Compound	Space group	Method	Volume [Å³ per atom]
Cu3O4	Imma	DFT (r2SCAN)	10
Na2Mn(SO4)F2	C2/c	DFT (r2SCAN)	12
Ti$_{5}$Sn$_{2}$S$_{12}$	C2/m	DFT (r2SCAN)	23
Rb$_{2}$K$_{2}$BeAs$_{2}$	R$\bar{3}$m	r²SCAN+rVV10	36
NaHf$_{2}$N$_{3}$	P$\bar{3}$m1	DFT-PBE	13
LuYAl₂O₆	No. 26	DFT-PBE	10
ordered KLi$_{2}$Sb$_{0.5}$As$_{0.5}$	Pmm2	DFT (r2SCAN)	25
Mn$_{2}$Sb$_{3}$O$_{10}$	C2/m	r²SCAN+rVV10	12
Cs3CuO3	Cmcm	r²SCAN+rVV10	24
PaHO$_{2}$	P6$_{3}$/mmc	DFT (r2SCAN)	10
Sr$_{12}$(O$_{2}$)$_{13}$	P$\bar{1}$	DFT (r2SCAN)	14
PBrF$_{2}$	Pnma	r²SCAN+D4	23